Computed values

Formula, Symmetry, Case, Method, Remark, Surface energy [J/m2]
Y2Sc2Ge2N, I4/mmm, "(100) surface, 8.5 Å film", LDA, doubtful: it includes the strain energy of another functional's geometry, 1.65
(001) BaPtGa surface, P213, slab thickness = 10.2 Å, r2SCAN+rVV10+SOC, doubtful: it includes the strain energy of another functional's geometry, 0.95